crystal	space group	system	method	remark	energy of formation [eV/atom]	experimental value
CrMg6	Fm-3m	-	r2SCAN meta-GGA	not the ground state	0.21	-
ScAsS4	I-4	-	RPA@r²SCAN	doubtful: it includes the strain energy of another functional's geometry	-0.84	-
C18H16N2S4	P-1	-	r2SCAN meta-GGA	doubtful: it includes the strain energy of another functional's geometry	-0.01	-
TaIr5	C2/m	-	BLYP	-	-0.37	-
HgGeTeO6	P312	-	DFT (PBEsol)	-	-1.17	-
InAl3N2As2	Cm	-	MACE-MPA-0 (machine-learned potential)	doubtful: it relaxed to a cell whose proportions differ from the given one's by over 8%	-0.48	-
Ga3Al2P3As2	R3m	-	r2SCAN meta-GGA	-	-0.57	-
H8Mn3P2O12	P21/c	-	r²SCAN+rVV10	not the ground state	-1.75	-
V5RuSi2	P-4m2	-	RPA@r²SCAN	-	-0.54	-
BaCa2GaO4F	I4/mcm	-	PBEsol+D3(BJ)	doubtful: it includes the strain energy of another functional's geometry	-3.13	-
WCo7	Fm-3m	-	DFT (PBEsol)	-	0.04	-
LuZr4In	Cmmm	-	r2SCAN meta-GGA	-	-0.17	-
CaS2	P-3m1	-	r2SCAN meta-GGA	doubtful: it includes the strain energy of another functional's geometry	-0.78	-
V2MnGa	Ama2	-	AM05	doubtful: it includes the strain energy of another functional's geometry	-0.29	-
Sc2NiGa	P4/mmm	-	RPA@r²SCAN	-	-0.57	-
Pb3ZnS3Se	R3m	-	BEEF-vdW	doubtful: it includes the strain energy of another functional's geometry	-0.51	-
Pb2KCuS2F2	P-4m2	-	r2SCAN meta-GGA	-	-1.14	-
Nb3WSeTe7	R3m	-	rev-vdW-DF2	-	-0.37	-
CoAl	P213	-	DFT (PBEsol)	-	-0.45	CoAl (CsCl type, Pm-3m): formation enthalpy -0.572 eV/atom
BaSrScNbO6	R3	-	r2SCAN meta-GGA	-	-3.46	-
PbVO3	P21/m	ferromagnetically ordered	optB88-vdW	doubtful: it includes the strain energy of another functional's geometry	-2.17	-
V4Pd3Pt	Fmm2	-	SOGGA	-	-0.30	-
CuAl2PTe2	I-4m2	-	DFT (PBEsol)	-	-0.34	-
Cr3Rh4	I4/mmm	-	LAK	doubtful: it includes the strain energy of another functional's geometry	0.29	-